Simulation summary

GaGeF7 (space group P42/mmc) / r2SCAN+rVV10 / calculated smallest valence-to-conduction band separation at the same k-point: 5.56 eV
NaYSn (space group P4/nmm) / the relaxation of a second structure type (r2SCAN) / change in DFT band gap on going to the half-Heusler structure: 0.89 eV / volume change on transformation to the half-Heusler structure: 13.4 %
FeNi2Bi (space group No. 2) / r2SCAN+rVV10 / E_form: -0.04 eV/atom
Pb3ZrO5 (space group No. 107) / r2SCAN+rVV10 / E_form: -2.02 eV/atom
TiGe5 (space group Cmcm) / r²SCAN / E_form: -0.02 eV/atom
IrP2O5 (space group No. 15) / r2SCAN+rVV10 / mean atomic volume: 12.7 Å^3/atom
Ca3IrO6 (space group P21/c) / HSE / mean atomic volume: 12.8 Å^3/atom
Zn3AlAs3 (space group No. 115) / r2SCAN+rVV10 / mean atomic volume: 20.8 Å^3/atom